{"formula": "RhSbAs", "sg": "P21/c", "experiment": "band gap = 0.4 eV (ceramic, 300 to 500 K, thermal gap, approximate, resistivity vs temperature)", "xc": "HSE06", "calculated energy gap [eV]": 0.6}
{"formula": "BaCuB2O5", "sg": "No. 5", "xc": "HSE06", "calculated energy gap [eV]": 3.9}
{"formula": "KSi2O4Br", "sg": "No. 166", "xc": "r²SCAN+rVV10", "calculated energy gap [eV]": 4.0}
{"formula": "Zr2Pt3Ga2", "sg": "P63/mmc", "xc": "PBE", "calculated energy gap [eV]": 0.0}